First-principles data

Formula, Space group, Case, Method, Remark, Result, experiment
tetragonal barium titanate, P4mm, +5.4% shear strain between [110] and [001], PBEsol, "doubtful: the cells may differ in a second way, such as a distortion that only some of them made, so their differences needn't come from the stated change", min. optical phonon freq. at Γ (imag. as negative) 154.7 cm-1; average ε∞ 5.906; polarization-averaged long-wavelength refractive index 2.430, "unstrained BaTiO3 (P4mm): electronic permittivity 5.76 (approximate, square of visible refractive index 2.4), refractive index 2.4 (average index)"
Mo3WS8, Pmm2, +1% biaxial strain in the (010) plane, rev-vdW-DF2, -, calculated lowest direct bandgap 1.400 eV, -
WTi, Cmmm, -, revPBE, -, volume per atom 16 Å^3/atom, -
Pd2Pt2Si3Ge, Pm, -, MS2, doubtful: it includes the strain energy of another functional's geometry, ΔEf -0.5 eV atom⁻¹, -
ZnMgSSe, P3m1, -, PET-MAD-S 1.6 (machine-learned potential), -, GH 24.18 GPa; VRH Young's modulus 63.89 GPa; elastic stiffness constant C11 95.62 GPa; elastic stiffness constant C12 46.55 GPa; elastic stiffness constant C13 36.48 GPa; elastic stiffness constant C33 105.0 GPa, -
Al3Se2S, -, ultrathin sheet, LDA, -, valence band maximum below the vacuum level 6.1 eV, -
CoRuMo2Ta4, R-3m, -2% biaxial strain in the (0001) plane, MACE-MPA-0 (machine-learned potential), -, volume per atom 16 Å^3/atom, -
InAgSeS, I2_12_12_1, -, PBEsol, -, ΔEf -0.4 eV atom⁻¹, -
A15 OsMo3, -, +2.4% biaxial strain in the (001) plane, PBEsol, -, calculated band gap 0.0 eV, "unstrained OsMo3 (A15, Pm-3n): band gap 0 eV (a metal, no gap)"
Ni3Co2Si10, R-3m, -0.8% biaxial strain in the (0001) plane, PBEsol, -, volume per atom 13 Å^3/atom, -
GaB2P3, Cmc2_1, +1.2% biaxial strain in the (100) plane, PBE, -, volume per atom 15 Å^3/atom, -
Os2LuSi2, I4/mmm, -, LDA, -, electronic density of states near the Fermi level (within about 0.2 eV) 0.594 states/eV per atom, -
Hf3Se4Te2, P-3m1, -, PBE, -, electronic density of states near the Fermi level (within about 0.2 eV) 0.207 states/eV per atom, -
calcium titanate, Pm-3m, -, PBE, -, ΔEf -3.1 eV atom⁻¹, "CaTiO3 (Pnma): formation enthalpy -1660.6 kJ/mol, or -3.4422 eV/atom (298 K)"
In2SrBaO5, Cc, +1% uniaxial strain along [100], PBE, doubtful, hole effective mass mh* harmonically averaged over directions 0.763 m_e, -
MoTi, R-3m, -, PBEsol, -, calculated density 7.608 g/cc; average distance from each atom to its closest neighbor 2.658 Å; cell length a 2.997 Å; mean distance between the titanium site and the 6 closest atoms 2.658 Å, -